compound; symmetry; method; remark; mixing energy relative to Y2CrN and Y2AlN in the R-3m structure [meV atom⁻¹]
Y6AlCr2N3 (yttrium aluminum chromium nitride); C2/m; AM05; "not the ground state; doubtful: it includes the strain energy of another functional's geometry"; -21.29